Crystal & Symmetry & System & Functional & Remark & Top optical phonon [cm⁻¹] \\
\hline
beta-HfMo2O8 & C2/c & +1% biaxial strain in the (001) plane & PBEsol & without LO-TO splitting & 1004 \\